ScIn3F6 (I4/m, #87) by DFT (r2SCAN) -> energy above hull 119 meV/atom, cohesive energy 4.36 eV/atom, density 4.53 g/cm³
RbTl2PuCl8 (P2/m, #10) by hybrid DFT (HSE06) -> calculated band gap 0.42 eV
Ba2Pd6PtSb (C2/m, #12) by DFT (r2SCAN) -> quadrupole coupling size (Sb) 214 MHz, highest NQR line (Sb) 62.2 MHz
CaGaN (P4/nmm, #129) by DFT (r2SCAN) -> mean Bader basin volume (Ca) 12.3 Å³, mean Bader basin volume (Ga) 18.0 Å³, mean Bader basin volume (N) 17.3 Å³